DFT results

Crystal; Symmetry; System; Theory; Mean density of states in a window of roughly ±0.2 eV centred on E_F [states/eV per atom]
LaY4P5; Immm; (001) surface, 10.0 Å film; r2SCAN+SOC; 0.208